First-principles data

Compound; Case; Theory; Remark; Substitution energy [eV]
tetra-auricupride (AuCu); Zn substitutional on Cu (ZnCu), substituted fraction x = 1/16; optB88-vdW; doubtful: it includes the strain energy of another functional's geometry; -0.3